First-principles data

We ran r2SCAN meta-GGA on the (010) 180° DW in polar Pca21-phase ZrO₂ (with the tetragonal pattern reversed and the polar layers shifted by half a cell, at +1% biaxial strain across the polar axis) (remark: not checked against measurements) and found that its wall energy is 243.6 mJ/m², its barrier for the whole wall to move one step (with oxygen staying in its cation tetrahedron) is 474.9 mJ/m² and its change in polarization across the wall (with oxygen staying in its cation tetrahedron) is 94.6 μC/cm².
We ran RPBE//r2SCAN+rVV10 on the etch step *MgBr + HBr(g) → *MgBr-Br + H (on 1 O) (HBr splitting its H-Br bond; once the site has reacted with 1 HBr) on clean MgO(100) surface (lateral cell size: 1.41 nm²) (remark: not checked against measurements; a barrierless path may exist; a lower path may exist) and found that its activation barrier (from the adsorbed state) is 0.36 eV and its transition-state energy (relative to the separated reactants) is 0.08 eV.
We ran HSE06 hybrid DFT on magnesium in an interstitial position in trigonal tellurium (remark: an unsure finite-size correction; a lower state may be missing; spin-orbit coupling matters here, and is left out; this method missed its lab check) and found that its transition level above valence band (+2/0) is 0.56 eV and its transition level below conduction band (+2/0) is 0.16 eV.
We ran HSE06 + transition-state theory with r2SCAN prefactors on interstitial H in a-InGaZnO₄ at a reduced density of 5.53 g/cm³ (remark: a learned potential made the glass; the activation energy is too high, to judge by measurements) and found that its standard deviation over samples of the activation energy of the defect's diffusivity (charge +1, 100 to 400 °C) is 0.11 eV.
We ran PBE0-D3(BJ) on gaseous [MoI4]2 (remark: a ground state's spin is unsure) and found that its energy of the broken-symmetry singlet relative to the quintet is 0.9 kJ/mol.
When the reaction O-SiHCl2* + H → O-SiHCl* + HCl (ligand's removal by a hydrogen atom; following O-H* + SiHCl3 → O-SiHCl2* + HCl; the grafted Si is bonded to one O of the surface) on α-cristobalite SiO2(101) with 4.9 single silanols per nm² (1.63 nm² cell) is calculated with transition-state theory on RPBE//r2SCAN+rVV10 (remark: not checked against measurements), the log10 of the rate of crossing the barrier in s⁻¹ (from the gas at 1 Torr, per free site, 100 °C) is -2.6, the log10 of the rate of crossing the barrier in s⁻¹ (from the gas at 1 Torr, per free site, 200 °C) is -0.8, the log10 of the rate of crossing the barrier in s⁻¹ (from the gas at 1 Torr, per free site, 300 °C) is 0.3 and the log10 of the rate of crossing the barrier in s⁻¹ (from the gas at 1 Torr, per free site, 400 °C) is 1.1.
When the reaction [I]* + HfCp(NMe2)3 → NMe2* + [I]Hf(C5H5)(NMe2)2 (HfCp(NMe2)3 = (cyclopentadienyl)tris(dimethylamido)hafnium) at a full inhibitor layer of iodoethane (bound by EtI → C2H4* + I* + ½ H2; 2.5 per nm²) on Ru(0001) (clean surface) (10 Pa gas pressure, 1.57 nm² cell) is calculated with transition-state theory on rev-vdW-DF2//r2SCAN+rVV10 (remark: not checked against measurements; from a constrained structure, not a true saddle; the final products' energy is unknown; with estimated vibrations), the log10 of the net rate per site in s⁻¹, ignoring competing reactions (150 °C) is -26.7, the log10 of the net rate per site in s⁻¹, ignoring competing reactions (250 °C) is -22.9 and the log10 of the net rate per site in s⁻¹, ignoring competing reactions (350 °C) is -20.3.
When Sn on Y's site in cubic Y2O3 in Ia-3 (in its lowest form at each charge) is calculated with DD-r2SCAN (remark: not checked against measurements), the lowest principal value of the elastic dipole (positive if it expands the crystal) (charge -1, Fermi level at the valence band top) is 6.1 eV, the middle principal value of the elastic dipole (positive if it expands the crystal) (charge -1, Fermi level at the valence band top) is 6.1 eV and the highest principal value of the elastic dipole (positive if it expands the crystal) (charge -1, Fermi level at the valence band top) is 6.7 eV.
We ran r2SCAN meta-GGA on a pair made of hydrogen in an interstitial position and sulfur-site nitrogen in 2H-tungsten(IV) sulfide in P6₃/mmc, no. 194 (2H polytype, experimental lattice constants, charge state 0) (remark: such values missed their lab check, which had only other elements) and found that its initial-state W 4f binding-energy shift from the perfect crystal (mean over 3 atoms 2.4 Å from the defect's centre) is 0.05 eV, its initial-state S 2p binding-energy shift from the perfect crystal (mean over 6 atoms 3.1 Å from the defect's centre) is -0.05 eV, its initial-state S 2p binding-energy shift from the perfect crystal (one atom 3.2 Å from the defect's centre) is -0.04 eV, its initial-state S 2p binding-energy shift from the perfect crystal (mean over 3 atoms 3.5 Å from the defect's centre) is 0.04 eV and its initial-state W 4f binding-energy shift from the perfect crystal (one atom 4.0 Å from the defect's centre) is -0.04 eV.
We ran HSE06 (relaxed in HSE06) on H_i in a-In-Ga-Zn-O (In:Ga:Zn = 1:1:2) (remark: a learned potential made the glass; not checked against measurements; leaves out levels buried in the valence band; some of its traps are shallow in r2SCAN, and may ionise in a larger cell) and found that its standard deviation over sites of the filled Kohn-Sham defect level (charge -1, as a hydroxyl beside two trapped electrons) is 0.31 eV.
When titanium-site copper in anatase titanium(IV) oxide (charge +1, spin 2, about Cs symmetry, nucleus: O with 3 Ti at 1.90 to 2.04 Å, 3.87 Å from the atom with the most spin, mean of 2 alike) is calculated with r2SCAN on HSE06 geometries (remark: a lower, rearranged state exists; in a test radical the isotropic part was over 25% off the all-electron value), the isotropic ¹⁷O hyperfine coupling a is -3.68 MHz and the axial ¹⁷O hyperfine coupling b (A∥ = a + 2b) is -2.49 MHz.
When the reaction Al(EtCp)I2* → Al(EtCp)I* + I* on Al/Ir-terminated IrAl(110) is calculated with harmonic transition-state theory on rev-vdW-DF2 (remark: this method missed its lab check on barriers; the barrier may be too low, as DFT didn't follow the whole path; the barrier may be far too high, as the path may not begin at the reactant's lowest pose), the log10 of the forward rate constant in s⁻¹ (200 °C) is 8.0, the log10 of the forward rate constant in s⁻¹ (300 °C) is 9.0, the log10 of the forward rate constant in s⁻¹ (400 °C) is 9.7, the log10 of the backward rate constant in s⁻¹ (300 °C, per site at unit coverages) is 5.2 and the log10 of the reaction probability per collision from the gas (300 °C) is 0.0.
We ran optB88-vdW//rev-vdW-DF2 on Cu(hfac)2 adsorbed on Al-terminated θ-CuAl2(001) precovered with 3.8 CH3 per nm² (1.83 nm² cell, hfac: hexafluoroacetylacetonate) (remark: the same calculation in rev-vdW-DF2 missed its lab check on clean surfaces; the surface itself rearranges; it may split as it lands; the search may have missed a lower arrangement of the layer; it binds differently on the clean surface) and found that its change in adsorption energy from the clean surface (positive if weaker) is 0.36 eV.
We ran ωB97M-V//r2SCAN+rVV10 on the ligand transfer F* + BCl3 → Cl* + BFCl2, which hands Cl to a top Ga atom (originally bonded to 5 F) on GaF3(01-12) at its fivefold site (2.01 nm² cell) (remark: r2SCAN+rVV10 missed its lab check on barriers; a lower path may exist; the ligand ends on another atom; the saddle may be that of another motion) and found that its overall barrier (largest rise from any state to a later one, desorption included) is 0.26 eV.
When the gas-phase oxidative addition NbCp(CO)3 + NH3 → NbH(NH2)Cp(CO)3 is calculated with r2SCAN-D4//ωB97X-D3(BJ) (remark: the same calculation in ωB97M-V missed its lab check on transition metals' reaction enthalpies), the reaction enthalpy at 298 K is -30.9 kJ/mol.
When the reaction BH3(g) → BH2* + H* (dissociative adsorption) at the two atoms of one dimer (bare Si and bare Si) on adsorbate-free Si-terminated Ge(001) surface with 2×1 periodicity (2.56 nm² simulation cell) is calculated with rev-vdW-DF2//r2SCAN+rVV10 (remark: r2SCAN+rVV10 missed its lab check on barriers; a higher saddle may lie on the way; the saddle covers only a later part of the step), the activation barrier (from the start of the path) is 0.07 eV, the transition-state energy (relative to the separated reactants) is -1.84 eV and the reverse barrier is 0.03 eV.